{"compound": "W3MoSe7Te", "space_group": "P3m1", "system": "+1% uniaxial strain along [1-100]", "method": "rev-vdW-DF2", "cell volume per atom [Å3/atom]": 21.3}
{"compound": "monoclinic SnPtS4", "space_group": "P2/m, no. 10", "system": "under biaxial strain of -2% in the (001) plane", "method": "PET-OMAD-S+D3(BJ) (machine-learned potential)", "cell volume per atom [Å3/atom]": 18.0}
{"compound": "Sn3In2O6", "space_group": "I4/mmm", "method": "SevenNet-l3i5 (machine-learned potential)", "remark": "doubtful: it relaxed to a cell whose proportions differ from the given one's by over 8%", "cell volume per atom [Å3/atom]": 15.6}
{"compound": "hexagonal TaVN2", "space_group": "P-6, no. 174", "system": "under uniaxial strain of +1.5% in the [0001] direction", "method": "DFT-PBE", "cell volume per atom [Å3/atom]": 10.6}